Simulation summary

When Sn substituting for As in NaScAs2O7 [C2] (25% Sn) is calculated with DFT-r2SCAN, the net spin moment of the cell is 1 μB and the largest spin moment on one atom is 0.674 μB.